First-principles data

We ran DFT-r2SCAN on an O atom (bonded to 2 In and 1 Ga; to 2 In, 1 Ga and 1 Zn without the defect; 2.97 Å from the defect) at interstitial H (charge -1; as H on metal; nearest metals Zn at 1.8 Å, In at 1.9 Å, Zn at 2.7 Å, Ga at 2.7 Å and In at 2.8 Å) in InGaZnO<sub>4</sub> (amorphous, low density, 5.24 g/cm³) (remark: such values missed their lab check; a learned potential made the glass; usually not the lowest form at this charge; includes a lasting rearrangement of the glass) and found that its quadrupole coupling C_Q of ¹⁷O is 2.56 MHz and its field-gradient asymmetry η is 0.55.